First-principles data

[r2SCAN] hafnium dinitride (HfN2) (space group I4/mcm): theoretical band gap = 0.00 eV
[HSE06] GaRhO3 (space group Pna2_1): theoretical band gap = 3.22 eV
[HSE06] CaSnTe2 (space group Pm): theoretical band gap = 0.56 eV
[HSE06] niobium dioxide bromide (NbO2Br) (space group P2_1/m): theoretical band gap = 2.71 eV
[DD-r2SCANH with spin-orbit coupling] AgZn2GaTe4 (space group I-4): theoretical band gap = 1.22 eV
[r2SCAN] YPt4Ge12 (space group Im-3): theoretical band gap = 0.00 eV
[HSE06] CsNa2Au3Bi2 (space group R-3m): theoretical band gap = 0.31 eV
[r2SCAN+rVV10] GeIr2Se2S (space group P2_1): theoretical band gap = 0.06 eV